Simulation summary

Formula & System & Theory & Remark & Quadrupole coupling C_Q of ⁶⁷Zn [MHz] \\
\hline
InGaZnO4 quenched into the amorphous state at 270 K ps⁻¹ & Zn atom (bonded to 4 O at 1.90 to 2.17 Å), undefected host, quenched structure no. 7 & HSE06 on r2SCAN geometries & such values missed their lab check; a learned potential made the glass & 31.6 \\